Calculated properties

r2SCAN gives the CsAgF$_{3}$(100) surface (space group I4/mcm, #140) (F-terminated, with CsAgF beneath) a local moment on the silver atoms nearest the surface of 0.40 Bohr magnetons.

r2SCAN gives the (10-10) surface of La6PtSn2 (space group P-62m) (ending in La over Sn and La) a local moment on the lanthanum atoms nearest the surface of 0.11 Bohr magnetons.

r2SCAN+rVV10 predicts that the CaMnBi$_{2}$(102) surface (space group P4/nmm, #129) (MnBi-terminated, with Ca beneath) has a local moment on the manganese atoms nearest the surface of 4.29 Bohr magnetons.

r2SCAN predicts that the Ba$_{3}$CrS$_{5}$(11$\bar{2}$0) surface (space group P6$_{3}$/mcm, #193) (S-terminated, with 2 Ba beneath) has a local moment on the chromium atoms nearest the surface of 2.68 Bohr magnetons.

r2SCAN predicts that the TaNi$_{3}$Pt$_{4}$(101) surface (space group I4/mmm, #139) (terminated by half a layer of Ni, with Pt, Ni, Pt and Ta beneath) has a local moment on the nickel atoms nearest the surface of 0.65 Bohr magnetons.

r2SCAN+U gives the (110) surface of CaMnP2O7 (space group P-1) (ending in 2 O over Mn) a local moment on the manganese atoms nearest the surface of 4.16 Bohr magnetons.

r2SCAN gives the (110) face of Fe$_{3}$O$_{4}$ (ferrosoferric oxide) (space group Imma, #74) (terminated by half a layer of Fe, with Fe$_{2}$O$_{4}$ beneath) a local moment on the iron atoms nearest the surface of 3.15 Bohr magnetons.

r2SCAN gives the La$_{2}$ScCrS$_{6}$(10$\bar{1}$) surface (space group P2$_{1}$/c, #14) (S-terminated, with S and S beneath) a local moment on the chromium atoms nearest the surface of 2.63 Bohr magnetons.

r2SCAN+rVV10 predicts that the Eu$_{2}$PI(10$\bar{1}$4) surface (space group R$\bar{3}$m, #166) (Eu-terminated, with PI beneath) has a local moment on the europium atoms nearest the surface of 6.85 Bohr magnetons.

r2SCAN predicts that the MnFeAl$_{2}$(001) surface (space group Pmmm, #47) (terminated by half a layer of Mn, with Al beneath) has a local moment on the manganese atoms nearest the surface of 3.87 Bohr magnetons and a local moment on the iron atoms nearest the surface of 2.17 Bohr magnetons.

r2SCAN predicts that the AgTiF$_{6}$(01$\bar{1}$) surface (space group P$\bar{1}$, #2) (F-terminated, with 2 F beneath) has a local moment on the silver atoms nearest the surface of 0.60 Bohr magnetons.

r2SCAN gives the quaternary Heusler CrFeCoGa(110) surface (CrFeCoGa-terminated, with CrFeCoGa beneath) a local moment on the chromium atoms nearest the surface of 2.93 Bohr magnetons, a local moment on the iron atoms nearest the surface of 2.82 Bohr magnetons and a local moment on the cobalt atoms nearest the surface of 1.56 Bohr magnetons.